First-principles data

- MoO2Br2* → MoO2Br* + Br* on Mo-precovered, Si-terminated tetragonal MoSi2(112) (19.4 Mo/nm²), in-plane cell area 1.24 nm²: r²SCAN+rVV10//rev-vdW-DF2 (remark: the same calculation in rev-vdW-DF2 missed its lab check on clean surfaces' barriers; the surface itself rearranges; the layer rearranges into a lower form than its reference; only an estimate, as no saddle converged; the clean surface's value is doubtful) ETS(covered) − ETS(clean), both relative to the gas phase -4.67 eV
- aqueous-phase scission of the germanium–oxygen bond in Ge(OGeH3)(OH)2-OGeH3 (a molecular model for GeO2) by the OH⁻ ion, extra explicit waters: 3, etchant: 1 M, mechanism: associative: r²SCAN-D4/SMD//B3LYP-D4 (remark: this method missed its lab check; the change with temperature is unreliable) log10 of the reaction rate per bond in 1/s from the Eyring equation at 80 °C with 1 M etchant 8.0
- ferroelectric orthorhombic hafnium(IV) oxide, silicon–tantalum complex (Si_Hf–Ta_Hf), charge -2, spin 1/2, about C1 symmetry, nucleus: Hf with 7 O at 2.05 to 2.30 Å, 3.47 Å from the atom with the most spin: DFT-HSE06 (remark: hardly checked against measurements for such a metal; the electron may be partly the host's own; the isotropic part lacks core polarization) smallest-magnitude principal value of the ¹⁷⁷Hf hyperfine tensor 11.0 MHz, ¹⁷⁷Hf HFC principal value Aii (second largest in magnitude) 11.6 MHz, largest-magnitude principal value of the ¹⁷⁷Hf hyperfine tensor 12.1 MHz
- hexagonal lanthanum sesquioxide, scandium incorporated on the lanthanum sublattice (Sc_La), charge -1, spin 1/2, about Cs symmetry, nucleus: La with 7 O at 2.34 to 2.84 Å, with the most spin: r²SCAN on HSE06 geometries (remark: hardly checked against measurements for such a metal; the cell is far too small for this state; the orbital term is left out, and may be large; the isotropic part lacks core polarization) isotropic HFCC for lanthanum-139 12.5 MHz, anisotropic HF constant b of ¹³⁹La (defined by A∥ = a + 2b) 4.59 MHz
- hafnon (hafnium(IV) silicate), gold incorporated on the hafnium sublattice (Au_Hf): r²SCAN with HSE06 band edges (remark: spin-orbit coupling matters here, and is left out; less sure for a partly filled d or f shell; a charge may not be stable; the carriers may be the host's own; the host's gap may be too narrow) (+/3+) thermodynamic transition level above the valence band edge 0.15 eV, (+/3+) thermodynamic transition level below the conduction band edge 7.09 eV
- (11-20) face of 4H-SiC, initially bare, after uptake of 7.5 O per square nanometre, removal of one surface atom as SiO(g), surface area of 1.07 nm² per cell: r²SCAN+rVV10 (remark: not checked against measurements; a rebuilt layer, which a real surface needn't reach; an upper bound) E_removal (easiest site found, any ligands from the surface) 5.62 eV
- diamond cubic Si in Fd-3m, Au on Si's site next to interstitial Na, in its lowest form at each charge: DFT-r2SCAN (remark: the spin is unsure) minimum eigenvalue of the elastic dipole tensor P(q = +1), electron chemical potential at the VBM (positive for a defect that expands the host) 3.8 eV, median eigenvalue of Pij for q = +1 and EF = Ev (positive = lattice expansion) 10.4 eV, largest eigenvalue of the defect force-dipole tensor at charge +1, with the Fermi level at the valence band edge (positive when the defect expands the lattice) 16.8 eV
- V_O near the a-HfO2/a-InGa3Zn2O8 interface, 1.4 Å into the a-InGa3Zn2O8 from interface 1: DFT-HSE06 (remark: one site in one model; one charge is only metastable; includes a wider rearrangement of the stack; a lower structure may be missing; this method missed its lab check) thermodynamic charge-state transition energy (+2/+1) measured from the valence band top of amorphous InGa3Zn2O8 5.79 eV, thermodynamic charge-state transition energy (+2/0) measured from the valence band top of amorphous InGa3Zn2O8 3.94 eV
- GaEt3 adsorbed on α-cristobalite SiO2(101) with 4.9 F per nm², undissociated, 0.61 molecules/nm²: RPBE-D3//r²SCAN+rVV10 (remark: not checked against measurements) binding energy to the surface (negative if bound) -0.50 eV
- 3C-SiC crystal (F-43m) with 3.0×10²¹ magnesium atoms per cubic centimeter incorporated on 6.25% of its silicon sites, neutral dopants in a periodic supercell, undoped r2SCAN lattice parameters, without SOC: TASK on r²SCAN geometries (remark: not checked against measurements; its carriers are neither clearly free nor bound; the valence band edge is ill-defined) calculated average energy above Ev of the dopant-induced gap band in the minority-spin channel 0.46 eV, calculated bottom of the dopant-induced minority-spin band in the bandgap, referenced to the top of the valence band 0.28 eV, calculated minority-spin in-gap impurity band maximum above the valence band edge 0.69 eV, fractional occupancy of the in-gap impurity band in the minority-spin channel 5 %, Mg site-projected character of the minority-spin impurity band (IB) within the bandgap 5 %, weight on the first coordination shell of Mg of the minority-spin impurity band (IB) within the bandgap 46 %
- dissociation of adsorbed HCHO into adsorbed CH2 and O on F-precovered Mo(110) (10.7 F atoms per nm²), in-plane cell area 1.12 nm²: harmonic transition-state theory on optB88-vdW//rev-vdW-DF2 (remark: the same calculation in rev-vdW-DF2 missed its lab check on clean surfaces' barriers; the layer rearranges into a higher form than its reference, and a lower one may exist; the layer has a lower arrangement that the search missed) 200 °C forward rate constant, log10(k/s⁻¹) 9.1, 300 °C forward rate constant, log10(k/s⁻¹) 9.9, 400 °C forward rate constant, log10(k/s⁻¹) 10.4, log₁₀(k_−1/s⁻¹), reverse step, per site with θ = 1 for each reacting adsorbate, T = 300 °C -3.2
- wurtzite GaN with 8.33% In on the cation sublattice, Ga44In4N48 SQS (one configuration), (0001) film strained biaxially by 0%, homogeneous +P to -P or reverse switching through the layered hexagonal structure: HSE06 on r²SCAN+rVV10 geometries (remark: not checked against measurements) transition-state energy for polarization switching, relative to the initial polar state 566.5 meV per formula unit